First-principles data

When a phosphorene/cadmium iodide van der Waals heterostructure is calculated with r2SCAN+rVV10 with HSE06 band edges, the conduction-band offset (phosphorene minus CdI2) is -0.285 eV.